First-principles data

Task: estimate the rev-vdW-DF2 result for H2* → 2 H* on Cp-precovered Ir(111) (1.2 Cp/nm²) (cell cross-section 1.61 nm^2) (remark: this method missed its lab check on clean surfaces' barriers; the saddle is mainly another motion than the bond's breaking).
Answer: E_a from the adsorbed reactant 0.17 eV, activation barrier for the back reaction starting from separately adsorbed products 1.03 eV and transition-state energy relative to the gas-phase reactant 0.08 eV

Q: What does r²SCAN+rVV10//rev-vdW-DF2 give for the reaction Rh(C2H4)2(acac)* → Rh(CH3C(O)CHC(CH2)O)(C2H4)2* + H* on Rh(211) precovered with 1.7 acac per nm² (1.78 nm² cell, acac: acetylacetonate) (remark: the same calculation in rev-vdW-DF2 missed its lab check on clean surfaces' barriers; the slab's lower magnetic state isn't used)?
A: The E_a from the adsorbed reactant is 0.70 eV.

Task: estimate the r²SCAN+rVV10//rev-vdW-DF2 result for the reaction RuCp2* → Ru(Cp)* + (Cp)* on Ru(10-15) precovered with 8.9 CO per nm² (cell cross-section 1.69 nm^2) (remark: the same calculation in rev-vdW-DF2 missed its lab check on clean surfaces' barriers; an adsorbate's ring lies on the surface, and has nearly left its metal; the saddle has no imaginary mode on a rigid slab).
Answer: E_a from the adsorbed reactant 1.02 eV

Task: estimate the r²SCAN+rVV10//rev-vdW-DF2 result for the reaction MoOF4* → MoF4* + O* on Mo(110) precovered with 14.3 Zn per nm² (1.12 nm² cell) (remark: the same calculation in rev-vdW-DF2 missed its lab check on clean surfaces' barriers; DFT didn't follow the whole path).
Answer: E_a from the adsorbed reactant 1.74 eV and transition-state energy relative to the gas-phase reactant -0.21 eV

Q: What does rev-vdW-DF2 give for the reaction Co(iPr-amd)2* → Co(CH3CH(CH3)NC(CH2)NCH(CH3)CH3)(iPr-amd)* + H* on Si-terminated CoSi2(111) precovered with 2.0 N(CH3)2 per nm² (1.49 nm² cell, iPr-amd: N,N'-diisopropylacetamidinate) (remark: this method missed its lab check on clean surfaces' barriers)?
A: The E_a from the adsorbed reactant is 1.10 eV and the transition-state energy relative to the gas-phase reactant is -0.27 eV.

Q: What does RPBE//rev-vdW-DF2 give for Ni(CH2CHCH2)2(ads) → Ni(CH2CHCH2)(ads) + CH2CHCH2(ads) on NiSi(111) (Ni/Si termination, Ni precoverage 7.8 nm⁻²) (cell cross-section 1.16 nm^2) (remark: an adsorbed state may be short-lived; the barrier may be far too high, as the path may not begin at the reactant's lowest pose)?
A: The E_a from the adsorbed reactant is 0.55 eV.

Task: estimate the r²SCAN+rVV10//rev-vdW-DF2 result for the surface reaction CF2CCHC(CF2)OH* → CF2CCHC(CF2)O* + H* over θ-CuAl2(101) (Al/Cu termination) (remark: the same calculation in rev-vdW-DF2 missed its lab check).
Answer: E_a from the adsorbed reactant 0.57 eV and transition-state energy relative to the gas-phase reactant -2.15 eV